Computed values

When the (0 0 1) face of GaZr₂Y [Cmcm] (film thickness 8.3 Å) is calculated with r²SCAN, the mean nearest-neighbour (NN) spacing is 2.902 Å, the slab thickness between the outermost nuclei is 6.316 Å and the closest atom–atom distance is 2.827 Å.

When the (001) surface of ScTiNi [Pnma] (14.7 Å film) is calculated with r²SCAN, the mean nearest-neighbour (NN) spacing is 2.396 Å, the slab thickness between the outermost nuclei is 13.63 Å and the closest atom–atom distance is 2.287 Å.

When the (110) surface of Nb4WMo5 [P4/mmm] (9.0 Å film) is calculated with r²SCAN, the mean nearest-neighbour (NN) spacing is 2.703 Å, the slab thickness between the outermost nuclei is 6.731 Å and the closest atom–atom distance is 2.609 Å.

We ran PBEsol on the (1 1 0) face of Co₃Rh [P4/mmm] (film thickness 5.4 Å) and found that its mean nearest-neighbour (NN) spacing is 2.415 Å, its slab thickness between the outermost nuclei is 3.757 Å and its closest atom–atom distance is 2.344 Å.

We ran PBEsol on the (11-20) face of SnAu₂Sb [R3m] (film thickness 8.3 Å) and found that its mean nearest-neighbour (NN) spacing is 2.742 Å, its slab thickness between the outermost nuclei is 6.636 Å and its closest atom–atom distance is 2.688 Å.

We ran r2SCAN+rVV10 on an isolated sheet of MnCaCl₄ [P2/m] (number of layers: 1) and found that its mean nearest-neighbour (NN) spacing is 2.575 Å, its height difference Δz between the highest and lowest atoms is 2.854 Å, its a-axis length is 3.854 Å and its lattice parameter b is 6.689 Å.

We ran r²SCAN on the (1 1 0) face of CuZr₂Hf [P4/mmm] (film thickness 11.1 Å) and found that its mean nearest-neighbour (NN) spacing is 2.813 Å, its slab thickness between the outermost nuclei is 8.924 Å and its closest atom–atom distance is 2.708 Å.

We ran r²SCAN on the (1 1 0) face of Ni₅Sc₄Sr [P4/mmm] (film thickness 4.5 Å) and found that its mean nearest-neighbour (NN) spacing is 2.472 Å, its slab thickness between the outermost nuclei is 3.113 Å and its closest atom–atom distance is 2.324 Å.

We ran r²SCAN on the (1 1 0) face of Al₃Fe₄Ta [P4/mmm] (film thickness 10.3 Å) (remark: doubtful) and found that its mean nearest-neighbour (NN) spacing is 2.498 Å, its slab thickness between the outermost nuclei is 9.348 Å and its closest atom–atom distance is 2.362 Å.

We ran r²SCAN on the (1 1 0) face of NiSi [Pmmn] (film thickness 8.8 Å) and found that its mean nearest-neighbour (NN) spacing is 2.299 Å, its slab thickness between the outermost nuclei is 6.681 Å and its closest atom–atom distance is 2.278 Å.

We ran r²SCAN on the (001) surface of Nb3WMo8 [Immm] (14.2 Å film) and found that its mean nearest-neighbour (NN) spacing is 2.655 Å, its slab thickness between the outermost nuclei is 12.77 Å and its closest atom–atom distance is 2.430 Å.

When the (0 0 1) face of Pd₂Ge₃ [Pnma] (film thickness 12.6 Å) is calculated with r²SCAN, the mean nearest-neighbour (NN) spacing is 2.474 Å, the slab thickness between the outermost nuclei is 11.85 Å and the closest atom–atom distance is 2.414 Å.

When the (11-20) face of Cd₂KRbAs₂ [P-3m1] (film thickness 11.3 Å) is calculated with HSE06, the mean nearest-neighbour (NN) spacing is 2.861 Å, the slab thickness between the outermost nuclei is 9.671 Å and the closest atom–atom distance is 2.485 Å.

We ran PBEsol on the (101) surface of Mn2B [I4/mcm] (4.7 Å film) (remark: doubtful) and found that its mean nearest-neighbour (NN) spacing is 2.048 Å, its slab thickness between the outermost nuclei is 3.779 Å and its closest atom–atom distance is 1.957 Å.

We ran PBEsol on the (11-20) surface of CoPd3 [R-3m] (4.0 Å film) and found that its mean nearest-neighbour (NN) spacing is 2.500 Å, its slab thickness between the outermost nuclei is 2.647 Å and its closest atom–atom distance is 2.179 Å.

When the (0 1 0) face of GaIn₂P₂As [Cm] (film thickness 6.1 Å) is calculated with HSE06, the mean nearest-neighbour (NN) spacing is 2.437 Å, the slab thickness between the outermost nuclei is 4.735 Å and the closest atom–atom distance is 2.320 Å.

We ran PBEsol on a (100)-oriented slab of NiCoBaP₂ (approx. thickness 8 Å, Eu instead of the outermost Ba) and found that its mean nearest-neighbour (NN) spacing is 2.336 Å, its height difference Δz between the highest and lowest atoms is 5.978 Å and its shortest interatomic distance between a substituted site and the remainder of the film is 2.999 Å.

We ran PBEsol on the (001) surface of MoCo5Pt6 [Immm] (17.0 Å film) and found that its mean nearest-neighbour (NN) spacing is 2.592 Å, its slab thickness between the outermost nuclei is 15.05 Å and its closest atom–atom distance is 2.462 Å.

We ran r²SCAN on the (11-20) face of AuSb [R-3m] (film thickness 6.1 Å) and found that its mean nearest-neighbour (NN) spacing is 2.714 Å, its slab thickness between the outermost nuclei is 4.074 Å and its closest atom–atom distance is 2.680 Å.

When a (110)-oriented slab of GaPdBa (thickness: approx. 10 Å, indexing: ordered cell, substitution: Sr for outermost Ba) is calculated with PBEsol, the mean nearest-neighbour (NN) spacing is 2.647 Å, the height difference Δz between the highest and lowest atoms is 8.503 Å and the shortest interatomic distance between a substituted site and the remainder of the film is 2.864 Å.

When the (100) surface of CaAgAsO4 [I-4] (11.1 Å film) is calculated with PBEsol, the mean nearest-neighbour (NN) spacing is 1.851 Å, the slab thickness between the outermost nuclei is 10.98 Å and the closest atom–atom distance is 1.691 Å.

When the (110) surface of Y3Pt2Ga4 [C2/m] (7.9 Å film) is calculated with r²SCAN, the mean nearest-neighbour (NN) spacing is 2.666 Å, the slab thickness between the outermost nuclei is 6.050 Å and the closest atom–atom distance is 2.531 Å.

When the (11-20) surface of Hf2CSi [P63/mmc] (8.1 Å film) is calculated with r²SCAN, the mean nearest-neighbour (NN) spacing is 2.259 Å, the slab thickness between the outermost nuclei is 6.514 Å and the closest atom–atom distance is 2.127 Å.

We ran r²SCAN on the (11-20) surface of HgGaSbTe [R3m] (4.4 Å film) and found that its mean nearest-neighbour (NN) spacing is 2.640 Å, its slab thickness between the outermost nuclei is 2.772 Å and its closest atom–atom distance is 2.603 Å.

When the (10-10) face of MoHf₅N₆ [P-62m] (film thickness 13.8 Å) is calculated with r²SCAN, the mean nearest-neighbour (NN) spacing is 2.183 Å, the slab thickness between the outermost nuclei is 12.24 Å and the closest atom–atom distance is 2.047 Å.

When the (1 0 0) face of AgTeI [C2/m] (film thickness 10.9 Å) is calculated with r²SCAN, the mean nearest-neighbour (NN) spacing is 2.761 Å, the slab thickness between the outermost nuclei is 9.410 Å and the closest atom–atom distance is 2.681 Å.

We ran r²SCAN on the (110) surface of WSnS3Se [Imm2] (15.3 Å film) and found that its mean nearest-neighbour (NN) spacing is 2.420 Å, its slab thickness between the outermost nuclei is 13.35 Å and its closest atom–atom distance is 2.256 Å.

We ran rev-vdW-DF2 on a sheet of tolbachite (CuCl2) [C2/m] (3 layers) and found that its mean nearest-neighbour (NN) spacing is 2.286 Å, its height difference Δz between the highest and lowest atoms is 14.17 Å and its average spacing between neighboring layers is 5.711 Å.

When the (1 0 0) face of NiPdSrSb₂ [P4/nmm] (film thickness 4.5 Å) is calculated with r²SCAN, the mean nearest-neighbour (NN) spacing is 2.627 Å, the slab thickness between the outermost nuclei is 2.867 Å and the closest atom–atom distance is 2.469 Å.

When the (11-20) face of GaInPSb [P3m1] (film thickness 6.3 Å) is calculated with PBEsol, the mean nearest-neighbour (NN) spacing is 2.490 Å, the slab thickness between the outermost nuclei is 5.122 Å and the closest atom–atom distance is 2.343 Å.

When the (0 1 0) face of CuTi₄Si₄ [C2/m] (film thickness 3.6 Å) is calculated with r²SCAN, the mean nearest-neighbour (NN) spacing is 2.429 Å, the slab thickness between the outermost nuclei is 2.172 Å and the closest atom–atom distance is 2.364 Å.

We ran PBEsol on a (11-20)-oriented slab of SnZnYb (approx. thickness 9 Å, Si instead of the outermost Sn) and found that its mean nearest-neighbour (NN) spacing is 2.684 Å, its height difference Δz between the highest and lowest atoms is 7.077 Å and its shortest interatomic distance between a substituted site and the remainder of the film is 2.487 Å.